| Compound | Space group | System | Functional | Remark | Result | experimental value |
|---|---|---|---|---|---|---|
| h-boron nitride | - | at 1.5 GPa | GW (G0W0 from PBE) | - | calculated band gap E$_g$ 4.80 eV | BN (hexagonal, P63/mmc) at ambient pressure: band gap 6.4 eV (approximate) |
| Ag$_2$PbPAs | P4mm, #99 | - | r²SCAN+D3(BJ) | doubtful | average DOS within approximately ±0.2 eV of the Fermi level 0.397 states/eV per atom | - |